Computed values

[HSE06] ferroelectric orthorhombic HfO2, Mg at the Hf position paired with Si at the Hf position (Mg_Hf–Si_Hf), charge -3, spin 1/2, about C1 symmetry, nucleus: O with 1 Si at 1.68 Å and 2 Hf at 2.17 to 2.21 Å, 1.68 Å from the atom with the most spin (remark: the electron may be partly the host's own; the sign means little, as η is near 1): quadrupole coupling eQVzz/h of ¹⁷O = 3.12 MHz, field-gradient asymmetry η = 0.93
[r2SCAN on HSE06 geometries] baddeleyite (ZrO2), Mg at the Zr position paired with Nb at the Zr position (Mg_Zr–Nb_Zr), charge -2, spin 1/2, about C1 symmetry, nucleus: O with 1 Nb at 2.00 Å, 1 Zr at 2.00 Å and 1 Mg at 2.04 Å, 2.0 Å from the atom with the most spin: quadrupole coupling eQVzz/h of ¹⁷O = 1.50 MHz, net spin on the atom (in its Voronoi cell) = 0.010 electrons
[DD-PBE0 on HSE06 geometries] low quartz (SiO2), Ir at the Si position (Ir_Si), charge -2, spin 1/2, about C1 symmetry, nucleus: O with 1 Si at 1.58 Å and 1 Ir at 2.05 Å, part of the defect, 2.05 Å from the atom with the most spin (remark: the sign means little, as η is near 1): quadrupole coupling eQVzz/h of ¹⁷O = -3.54 MHz
[r2SCAN on HSE06 geometries] ZnO, Rh at the Zn position (Rh_Zn), charge +2, spin 1/2, about Cs symmetry, nucleus: O with 1 Rh at 1.89 Å and 3 Zn at 2.06 to 2.11 Å, 1.89 Å from the atom with the most spin: quadrupole coupling eQVzz/h of ¹⁷O = -7.62 MHz, net spin on the atom (in its Voronoi cell) = 0.087 electrons
[r2SCAN on HSE06 geometries] anatase TiO2 (I41/amd), N on O's site next to Y on Ti's site, charge -1, spin 1/2, about C2v symmetry, nucleus: O with 3 Ti at 1.92 to 1.99 Å, 2.7 Å from the atom with the most spin, mean of 4 alike (remark: this charge is never the stable one): quadrupole coupling eQVzz/h of ¹⁷O = -0.78 MHz, net spin on the atom (in its Voronoi cell) = 0.044 electrons
[r2SCAN on HSE06 geometries] ordered Hf0.5Zr0.5O2 (Pc), Ta at the Hf position (Ta_Hf), polar orthorhombic phase, Hf and Zr in alternate (001) planes, charge 0, spin 1/2, about C1 symmetry, nucleus: O with 1 Ta at 2.12 Å, 2 Zr at 2.15 to 2.25 Å and 1 Hf at 2.25 Å, 2.12 Å from the atom with the most spin: quadrupole coupling eQVzz/h of ¹⁷O = 0.91 MHz, net spin on the atom (in its Voronoi cell) = 0.038 electrons
[r2SCAN on HSE06 geometries] corundum (Al2O3), La at the Al position paired with a missing O atom (La_Al–v_O), charge -1, spin 1/2, about C1 symmetry, nucleus: O with 3 Al at 1.79 to 1.90 Å and 1 La at 2.45 Å, 2.45 Å from the atom with the most spin: quadrupole coupling eQVzz/h of ¹⁷O = 2.74 MHz, net spin on the atom (in its Voronoi cell) = 0.048 electrons
[HSE06] β-Ga2O3 (C2/m), In at the Ga position paired with S at the O position (In_Ga–S_O), charge +1, spin 1/2, on the O site with 3 Ga at a mean 1.91 Å and the Ga site with 6 O at a mean 2.00 Å, about C1 symmetry, nucleus: O with 3 Ga at 1.89 to 2.09 Å, 2.39 Å from the atom with the most spin (remark: this charge is never the stable one; the sign means little, as η is near 1): quadrupole coupling eQVzz/h of ¹⁷O = 4.45 MHz, field-gradient asymmetry η = 0.91
[r2SCAN on HSE06 geometries] alpha-quartz GeO2, Al at the Ge position paired with Si at the Ge position (Al_Ge–Si_Ge), charge 0, spin 1/2, about C1 symmetry, nucleus: O with 1 Si at 1.60 Å and 1 Al at 1.70 Å, 2.72 Å from the atom with the most spin (remark: HSE06, which gave the structure, may spread the hole too far): quadrupole coupling eQVzz/h of ¹⁷O = -3.34 MHz, net spin on the atom (in its Voronoi cell) = 0.070 electrons
[r2SCAN on HSE06 geometries] A-La2O3, Al at the La position paired with Ge at the La position (Al_La–Ge_La), charge 0, spin 1/2, about C1 symmetry, nucleus: O with 1 Ge at 1.83 Å, 1 Al at 1.86 Å and 2 La at 2.63 to 2.64 Å, 1.83 Å from the atom with the most spin (remark: this charge is never the stable one): quadrupole coupling eQVzz/h of ¹⁷O = -4.80 MHz, net spin on the atom (in its Voronoi cell) = 0.077 electrons
[r2SCAN on HSE06 geometries] MgO, Li at the Mg position paired with a missing O atom (Li_Mg–v_O), charge 0, spin 1/2, about C4v symmetry, nucleus: O with 6 Mg at 2.09 to 2.13 Å, 3.67 Å from the atom with the most spin, mean of 4 alike: quadrupole coupling eQVzz/h of ¹⁷O = -0.59 MHz, net spin on the atom (in its Voronoi cell) = 0.019 electrons